With r2SCAN on HSE06 geometries, we obtain for a vacant Si site next to the H interstitial in beta-CSi (3C polytype, charge 0, spin 3/2, about C3v symmetry, nucleus: C with 1 H at 1.10 Å and 3 Si at 1.87 Å, 3.34 Å from the atom with the most spin) (remark: a state with opposed spins is lower; not HSE06's ground state; in a test radical the isotropic part was over 25% off the all-electron value) an A_iso(¹³C) of 6.52 MHz and a ¹³C anisotropic hyperfine parameter b (A∥ = a + 2b) of 1.97 MHz.
With DD-PBE0 on HSE06 geometries, we obtain for a vacancy of C in C (Fd-3m) (charge +1, spin 1/2, about C2v symmetry, nucleus: C with 4 C at 1.50 to 1.56 Å, 1.5 Å from the atom with the most spin, mean of 4 alike) an A_iso(¹³C) of -14.2 MHz, a ¹³C anisotropic hyperfine parameter b (A∥ = a + 2b) of 1.20 MHz and a local spin population from Voronoi analysis of -0.001 electrons.